rVV10 gives a 2D sheet of Nb3Se2 (space group #139) (thickness of 3 layers) a calculated bandgap of 0.00 eV.

r2SCAN+D3(BJ) predicts that a Ge_C center in β-cadmium(II) oxalate (site fraction 1/8) has an energy of substitution of 0.93 eV.

HSE gives a neutral V_Cr center in TiTaCr4 (space group #216) (supercell size: 24 atoms, reference: pure elements) (remark: doubtful: it includes the strain energy of another functional's geometry) a defect formation energy of 2.85 eV.

r²SCAN gives a Ti_Al center in Pb2AlTaO6 (space group #225) (site fraction 1/4) (remark: doubtful: the run may have ended in a false, metastable or unconverged electronic or spin state) a total spin moment per cell of 0.931 μB and a maximum local spin moment of 0.486 μB.

PET-MAD-S 1.6 (machine-learned potential) gives a neutral Zr_Hf center in HfZr3Sn2N2 (space group #156) (supercell size: 32 atoms, reference: pure elements) a defect formation energy of -0.25 eV.

r2SCAN+rVV10+SOC predicts that a Pb_Ag center (site 1 of 3) in Sr2Ag4SnGe3 (space group #21) (site fraction 1/12) (remark: doubtful: it includes the strain energy of another functional's geometry) has an energy of substitution of 0.09 eV.

When ZnAl2O4 (gahnite, Fd-3m) is measured, the bulk modulus is 209 GPa (single crystal, adiabatic, natural crystal, ultrasonic). GGA-PBEsol predicts that zinc aluminate (space group #63) has a compression modulus of 217 GPa.

HSE gives the (10-10) face of InTeS2 (space group #166) (thickness t = 6.5 Å) (remark: doubtful: it includes the strain energy of another functional's geometry) a surface energy per unit area of 0.36 J/m^2.

r²SCAN gives La3CePt16In4 (space group #215) a DOS near E_F (about ±0.4 eV) of 0.723 states/eV per atom and a mixing energy relative to CePt4In and LaPt4In in the F-43m structure of 1.824 meV per atom.

GGA-PBEsol gives a neutral Ti_V center (next to 4 Ti and 4 V) in TiV2Ir (space group #216) (simulation box of 32 atoms) a DOS near E_F (about ±0.4 eV) of 0.835 states/eV per atom.

GGA-PBEsol predicts that a neutral V_Te center (site 1 of 4) in Mg3Zn5Se4Te4 (space group #6) (supercell size: 32 atoms, reference: pure elements) has a defect formation energy of 2.91 eV.

HSE gives the (001) face of lithium hexafluorostannate (space group #136) (thickness t = 18.4 Å) a mean nearest-neighbour distance of 1.964 Å, a height difference between the highest and lowest nuclei in the film of 16.69 Å and a minimum distance between any two atoms of 1.864 Å.

r2SCAN+D3(BJ) gives a sheet of TaTe2 (space group P-6m2) (1 layer) a DOS near E_F (about ±0.2 eV) of 0.875 states/eV per atom.

GGA-PBEsol gives a neutral V_F center in Li2RhO2F (space group #164) (simulation box of 54 atoms) a total spin moment per cell of 0.910 μB and a maximum local spin moment of 0.074 μB.

PET-OMat-S (machine-learned potential) gives Y3RhPd2In2Sn (space group #38) a lowest optical phonon frequency at Γ (imaginary shown as negative) of 79.27 cm^-1.

HISS gives a sheet of In3Ga3SSe5 (space group Cm) (2 layers) a calculated minimum direct band gap of 2.474 eV.

r²SCAN gives Hf4NbMoC2N4 (space group #1) an average volume per atom of 11.4 Å3/atom.

PET-OMAD-S (machine-learned potential) gives Na3LuCl6 (space group R-3) an average volume per atom of 25.7 Å3/atom.

GGA-PBEsol gives the (100) face of BaMg2As2 (space group #139) (thickness t = 8.6 Å) a valence band maximum below the vacuum level of 3.75 eV.

GGA-PBEsol gives Ti2CoCu3Al2 (space group #6) a DOS near E_F (about ±0.4 eV) of 0.691 states/eV per atom.

r²SCAN gives Na2LaSbTe2S2 (space group P2/m) an E_form of -1.24 eV/atom.

DFT-LDA gives cadmium metagermanate perovskite (space group #62) (remark: doubtful: it includes the strain energy of another functional's geometry) an E_form of -1.73 eV/atom.

MVS predicts that the (010) face of K2PbSSe (space group #11) (thickness t = 4.3 Å) has a valence band maximum below the vacuum level of 4.34 eV.

GGA-PBEsol gives the (100) face of Nb2PdSi2 (space group #127) (thickness t = 12.8 Å) a work function φ of 3.89 eV.